DFT results

Crystal  Case  Method  Remark  Result
amorphous 2:3:1 indium-gallium-zinc oxide  Ga atom (bonded to 4 O; 3.86 Å from the defect) at an O vacancy holding one H (charge -1; as H on metal; the missing O was bonded to 1 In and 2 Ga; nearest metals Ga at 1.8 Å, Ga at 1.8 Å, In at 2.1 Å, Ga at 3.6 Å and Ga at 3.6 Å)  r2SCAN meta-GGA  not checked against measurements; a learned potential made the glass; it may ionize in a larger cell; metals trap two of the electrons, and in HSE06 such forms are almost never as stable as charge +1; without the cell's charged background, about 0.2 eV higher per unit of positive charge; with the core hole its sign may differ  initial-state Ga 1s binding-energy shift (relative to its element's mean in the defect-free film) 0.51 eV; initial-state Ga 1s binding-energy shift (relative to the same atom without the defect) 0.02 eV
orthorhombic (Pca2_1) Hf0.5Zr0.5O2(001) ferroelectric capacitor with W(110) electrodes at zero bias  8 cation planes thick, ordered alloy, bcc W strained to fit the film, abrupt single-domain model, polarization counted from cubic fluorite, with 1/2 O removed and 1/2 F added for each outermost cation at its top interface, polarized toward the top interface  PBEsol with a finer k-mesh on r2SCAN+rVV10 geometries  not checked against measurements; includes any change in the interface's reconstruction  energy change from the stoichiometric interface (relative to O2 and F2 at 0 K, uncorrected) 0.41 eV per O replaced